formula; case; functional; remark; mean length of the stretching bonds [Å]
α-cristobalite SiO2(101) with a single-silanol density of 4.9 nm⁻²; "band of the antisymmetric Ti-O stretch of O bonded to C and Ti (mixed with the O-C stretch of CH3 bonded to O; one mode per cell) at the reacting site after the step Hf-O-H* + Ti(OMe)4 → Hf-O-Ti(OMe)3* + MeOH (earlier: HfCl4 binds at O-H and loses Cl as HCl, then H2O replaces the grafted group's Cl with OH, releasing HCl (three times)), 1.6 nm² cell"; PBEsol; the product may have lower forms; 1.780